Simulation summary

| Crystal | Symmetry | System | Functional | Result | experiment |
|---|---|---|---|---|---|
| CoFe(100) | Cmmm | slab thickness = 4.2 Å | DFT-PBEsol | work function 4.06 eV | - |
| FeCo2(11-20) | P-6m2 | slab thickness = 3.7 Å | DFT-PBEsol | net moment 2.13 μB/atom | - |
| ilmenite-type lithium niobate | - | - | vdW-DF2 | elastic constant C44 12.49 GPa; Poisson's ratio (Hill average) 0.331; longitudinal speed of sound in a polycrystal 5.399 km/s; transverse speed of sound in a polycrystal 2.712 km/s; elastic Debye temperature 395.9 K | LiNbO3 (R3c): Poisson's ratio 0.25, longitudinal speed of sound 6570 m/s, Debye temperature 571 K (from elastic constants, niobium-rich crystal); LiNbO3 (trigonal, R3c): transverse speed of sound 3.777 km/s (single crystal, 293 K, Hill average of single-crystal constants, adiabatic, resonance) |
| SnSiC2 | P63mc | - | DFT-PBE | lattice constant a 3.346 Å; lattice constant c 11.01 Å; density 5.313 g/cm³; mean distance to the nearest neighbour 1.963 Å; shortest distance between two atoms 1.862 Å | - |